{"formula": "Ga2AlNP2", "sg": "Imm2", "case": "-1% biaxial strain in the (001) plane", "xc": "PBEsol on HSE06 bands + spin-orbit coupling", "remark": "doubtful", "hole mobility at 300 K averaged over directions in the strained plane [cm2/V·s]": 224.0}
{"formula": "germanium monosulfide", "sg": "P3m1", "xc": "PBEsol on HSE06 bands + spin-orbit coupling", "hole mobility at 300 K averaged over directions in the strained plane [cm2/V·s]": 21.07, "hole mobility μ_⊥ at 300 K (perpendicular to the strain plane) [cm2/V·s]": 101.3, "measured": "GeS (orthorhombic, Pnma): hole mobility 90 cm²/(V s)"}
{"formula": "ordered AlP0.5Sb0.5", "sg": "P-4m2", "case": "biaxial ε_∥ = -2%, (110) plane", "xc": "PBEsol on HSE06 bands + spin-orbit coupling", "remark": "doubtful", "hole mobility at 300 K averaged over directions in the strained plane [cm2/V·s]": 798.6}
{"formula": "ordered Sc0.5In0.5N", "sg": "P4/nmm", "xc": "PBEsol on HSE06 bands + spin-orbit coupling", "remark": "doubtful", "hole mobility at 300 K averaged over directions in the strained plane [cm2/V·s]": 158.0}